Computed values

r2SCAN+U run on Mg3V5O8 [R-3m] finished: theoretical density = 4.82 g/cm³